First-principles data

| Compound | Case | Method | Remark | Relative energy ΔE referenced to 0.5 perovskite BaTiO<sub>3</sub> and 0.5 perovskite PbTiO<sub>3</sub> [meV per formula unit] |
|---|---|---|---|---|
| perovskite BaTiO3 with 4 Pb for Ba in 8 formula units | one quasi-random cell, stress-free | r2SCAN+rVV10 | not checked against measurements | 13.6 |